Computed values

DFT-HSE06 predicts that H2CuSeO5 [P-1] (remark: doubtful) has a calculated widest gap near the Fermi level of 3.918 eV.